Simulation summary

N at O's lattice site in an m-HfO$_{2}$(010) stack between TiN(001) electrodes, excess O 3.7 nm⁻², N = 9.4×10¹³ cm⁻², 2.1 Å from the electrode's outermost plane at interface 1, site with 2 Hf and 1 Ti bonds / LAK (remark: one site in one model) / number of Bader electrons that the electrode gains from the defect: -0.27 / Bader charge of the N atom: -1.68 e
interstitial O in a stack of monoclinic HfO2(001) between TaN(001) electrodes, 1.9 Å from the electrode's outer plane at interface 1, 7.5×10¹³ per cm² / DFT-PBEsol (remark: one site in one model; the defect moves or rebonds away from this site) / number of Bader electrons that the electrode gains from the defect: 0.00 / Bader charge of the O atom: -1.24 e